Calculated properties

| Compound | Space group | Method | Result |
|---|---|---|---|
| CuZn2GeSe4 | I-42m | r2SCAN | volume 23.2 Å³/atom |
| tetragonal ScGe (scandium monogermanide) | I41/amd | r2SCAN | field gradient Vzz (Sc) -0.25 ×10²¹ V/m²; field gradient's asymmetry (Sc) 0.92; quadrupole coupling size (Sc) 1.34 MHz; highest NQR line (Sc) 0.261 MHz; field gradient Vzz (Ge) -9.43 ×10²¹ V/m²; field gradient's asymmetry (Ge) 0.03 |